First-principles data

Crystal; Case; Theory; Adsorbate I–Si bond length [Å]; Maximum Si-H bond length within the adsorbate [Å]
SiH2I2* on (CH3)3CN-precovered Si-terminated t-MoSi2(112) (2.4 (CH3)3CN per nm²); surface cell area 1.65 nm²; rev-vdW-DF2; 2.46; 1.49